Computed values

| formula | symmetry | system | theory | remark | result |
|---|---|---|---|---|---|
| amorphous Ni₅₀Ta₅₀ with one Ta atom replaced by Pt | - | mean of the per-site values | PBEsol on r2SCAN geometries | the same calculation in r2SCAN missed its lab check; a learned potential made the glass; only 2 sites gave a value; sites were chosen for an easy hop of the host's atom | activation energy of the vacancy hop relative to that of Ta itself (difference in barriers minus vacancy binding) 0.76 eV |
| (101) surface of α-cristobalite SiO₂ with 4.9 Q³ silanols/nm² | - | band of the Hf-Cl stretch of Cl bonded to Hf (mixed with the bend of OH bonded to C and Hf; one mode per cell) at the reacting site after the step O-HfCl3* + glycol → O-HfCl2(OCH2CH2OH)* + HCl (earlier: HfCl4 binds at O-H and loses Cl as HCl), supercell cross-section 1.6 nm² | DFT (PBEsol) | another conformer than in r2SCAN+rVV10; the product may have lower forms | mean length of the bonds involved in the stretch 2.352 Å |
| c-silicon | - | Pt_{Si}–S_{Si} pair, ground-state configuration in each charge state | hybrid DFT (HSE06) | - | lowest principal value of the force dipole tensor at defect charge q = +2, Fermi level at the top of the valence band (positive when it dilates the crystal) -8.4 eV; P_2 (principal elastic dipole components ordered P_1 ≤ P_2 ≤ P_3, positive = expansive), q = +2, E_F = E_VBM -8.4 eV; largest elastic dipole eigenvalue at charge +2, Fermi energy at the valence-band maximum (positive if the lattice expands) 9.9 eV |
| beta-gallium(III) oxide | - | Li_{Ga}–V_{O} pair, Ga site: 4-fold O coordination, mean distance 1.84 Å, O site: 3-fold Ga coordination, mean distance 1.91 Å, net moment 1 μB (q = +1) and 0 μB (q = 0) | DD-r2SCAN | the host also self-traps holes; such barriers missed their lab check, and real ones can be far lower | Marcus barrier for valence-band hole capture by the 0 charge state 0.03 eV |
| orthorhombic iridium monosilicide (IrSi) | Pnma | Pt_{Ir} center, element-rich limits at μ_i = μ_i(pure element) or where a vacancy formation energy reaches zero, other compounds neglected | RPBE on r2SCAN geometries | not checked against measurements | solution energy of Pt under Ir-rich conditions, relative to bulk Pt -0.29 eV; solution energy of Pt under Si-rich conditions, relative to bulk Pt -1.61 eV |
| interfacial N dangling bond backed by three Ga, with H added, in Si₃N₄ on the polar faces of GaN | - | 1.1 Å from the Si₃N₄/N-face GaN(000-1) interface (interface 2), on the GaN side | hybrid DFT (HSE06) | one site in one model; a lower structure may be missing; not checked against measurements | H binding energy at fixed charge state q = 0 (free-atom reference, positive = bound) 4.89 eV; binding energy relative to an isolated H atom (positive if bound) with the Fermi level at the valence band maximum of GaN 4.89 eV; binding energy relative to an isolated H atom with the Fermi level at midgap of GaN (positive = bound) 4.70 eV; energy gain on capture of a neutral H atom from vacuum (Fermi level at the GaN conduction-band minimum, positive if exothermic) 3.09 eV |
| uncovered, distorted (100) face of TaN in its cubic phase | - | Zr atom (bonded to 4 N, and to N of the surface) of intact adsorbed Zr(NEtMe)4, θ = 0.65 nm⁻² | PBEsol ΔSCF on r2SCAN+rVV10 geometries | its lab check passed, but had no case like this; the thin slab distorts; the surface is metastable, as it has a lower form; the slab is probably too thin, so it may be 0.4 eV off; its calibration, in a metal, may not carry over; less sure for a transition metal in a compound | Zr 3d5/2 BE (vs. E_F, one-point calibration to experiment) 180.31 eV |
| α-germanium | - | S_{Ge} center, defects of charge +2 at 1 × 10²⁰ cm⁻³, no scattering by free electrons or holes | r2SCAN + T-matrix and Boltzmann transport | this method missed its lab check on dopants that give free carriers | mean phonon-defect scattering rate at 0.5 THz (mass perturbation only) 0.0033 ns⁻¹; mean phonon-defect scattering rate at 1 THz (mass perturbation only) 0.056 ns⁻¹; mean phonon-defect scattering rate at 1.5 THz (mass perturbation only) 0.34 ns⁻¹; mean phonon-defect scattering rate at 2 THz (mass perturbation only) 2.2 ns⁻¹; mean phonon-defect scattering rate at 3 THz (mass perturbation only) 13 ns⁻¹; mean phonon-defect scattering rate at 4 THz (mass perturbation only) 13 ns⁻¹ |
| hexagonal lanthana | - | Cr_{La} center, total magnetic moment 1 μB for q = +2 and 2 μB for q = +1 | hybrid DFT (HSE06) | - | transition level ε(+2/+1) measured from the VBM 1.36 eV; transition level ε(+2/+1) measured down from the CBM 3.88 eV |
| *CH₃C(CH₂)NH → *CH₂C(CH₂)NH + *H on the Hf/N-terminated HfN(100) facet | - | - | harmonic transition-state theory on rev-vdW-DF2 | this method missed its lab check on barriers | log10 of the forward rate constant in s⁻¹ at 200 °C 1.1; log10 of the forward rate constant in s⁻¹ at 300 °C 3.0; log10 of the forward rate constant in s⁻¹ at 400 °C 4.4; log10 of the site-normalized backward rate constant in s⁻¹ at unit coverages, 300 °C 2.0 |
| rhombohedral germanium telluride (GeTe) | R3m | polar rhombohedral, shear system (11-20)[-1101], other five stress components relaxed | DFT (r2SCAN) | the structure may change to another form before the highest stress | separation of the germanium–tellurium neighbours most extended by the load when sheared to 5.7% strain 3.510 Å; separation of the germanium–tellurium neighbours most extended by the load when sheared to 6.1% strain 3.527 Å; separation of the germanium–tellurium neighbours most extended by the load when sheared to 7% strain 3.571 Å; separation of the germanium–tellurium neighbours most extended by the load when sheared to 8.8% strain 3.654 Å; separation of the germanium–tellurium neighbours most extended by the load when sheared to 10.5% strain 3.744 Å; separation of the germanium–tellurium neighbours most extended by the load when sheared to 11.3% strain 3.790 Å |
| bixbyite indium(III) oxide | Ia-3 | Os_{In} center, charge +1, spin 1, on the In site with 6 O at a mean 2.18 Å, about Ci symmetry | r2SCAN on HSE06 geometries | - | total spin population on the In atoms 0.06 electrons; total spin population on the O atoms 0.45 electrons; total spin population on the Os atoms 1.49 electrons |